Calculated properties

formula  symmetry  method  remark  result
CuSTeY  R-3m  HSE12  -  elastic constant C44 -2.16 GPa
potassium calcium iodide  R-3  PET-OMat-S (machine-learned potential)  -  elastic constant C44 4.84 GPa; highest zone-centre vibration of the computed cell 181.5 cm⁻¹; Poisson's ratio (Hill average) 0.339; longitudinal speed of sound in a polycrystal 2.327 km/s; transverse speed of sound in a polycrystal 1.148 km/s; elastic Debye temperature 106.5 K
InMg5  P4/mmm  PET-OMAD-S (machine-learned potential)  -  elastic constant C44 18.53 GPa; Poisson's ratio (Hill average) 0.311; longitudinal speed of sound in a polycrystal 4.668 km/s; transverse speed of sound in a polycrystal 2.446 km/s; elastic Debye temperature 288.3 K
W4Ti3  R3m  EAM (force field)  -  elastic constant C44 80.81 GPa; Poisson's ratio (Hill average) 0.299; longitudinal speed of sound in a polycrystal 5.112 km/s; transverse speed of sound in a polycrystal 2.739 km/s; elastic Debye temperature 356.4 K
Hf2WAl3  R-3m  PET-OMAD-S (machine-learned potential)  -  elastic constant C44 95.29 GPa; Poisson's ratio (Hill average) 0.250; longitudinal speed of sound in a polycrystal 5.020 km/s; transverse speed of sound in a polycrystal 2.898 km/s; elastic Debye temperature 371.5 K
B2NP  P3m1  PBEsol  -  elastic constant C44 167.4 GPa; Poisson's ratio (Hill average) 0.166; Vickers hardness (empirical estimate) 29.11 GPa; longitudinal speed of sound in a polycrystal 12.30 km/s; transverse speed of sound in a polycrystal 7.785 km/s; elastic Debye temperature 1240 K
HfN6Ti4V  P3m1  PET-OMat-S (machine-learned potential)  -  elastic constant C44 174.6 GPa; Poisson's ratio (Hill average) 0.261; longitudinal speed of sound in a polycrystal 8.036 km/s; transverse speed of sound in a polycrystal 4.569 km/s; elastic Debye temperature 705.9 K
sodium tetraiodoindate  I-4  PBEsol  doubtful: it relaxed to a cell whose proportions differ from the given one's by over 8%  elastic constant C44 1.62 GPa
AgAl3IrMo3  P3m1  PET-OMAD-S (machine-learned potential)  -  elastic constant C44 44.53 GPa; Poisson's ratio (Hill average) 0.343; longitudinal speed of sound in a polycrystal 5.260 km/s; transverse speed of sound in a polycrystal 2.570 km/s; elastic Debye temperature 339.8 K
SrIn2S4  I422  PET-MAD-S 1.6+D3(BJ) (machine-learned potential)  -  elastic constant C44 17.12 GPa; Poisson's ratio (Hill average) 0.265; longitudinal speed of sound in a polycrystal 3.963 km/s; transverse speed of sound in a polycrystal 2.242 km/s; elastic Debye temperature 251.9 K
IrCu8  I4/mmm  PET-MAD-S 1.6 (machine-learned potential)  -  elastic constant C44 92.48 GPa; Poisson's ratio (Hill average) 0.335; longitudinal speed of sound in a polycrystal 4.619 km/s; transverse speed of sound in a polycrystal 2.301 km/s; elastic Debye temperature 337.2 K
AuRhZr  I4mm  PBEsol  -  elastic constant C44 66.49 GPa; Drude plasma energy (mean over directions) 3.490 eV; Drude plasma energy (in the basal plane) 3.725 eV; Drude plasma energy (along c) 2.963 eV; resistivity times mean free path, ρλ (mean over directions) 13.87 10⁻¹⁶ Ω m²; resistivity times mean free path, ρλ (in the basal plane) 12.00 10⁻¹⁶ Ω m²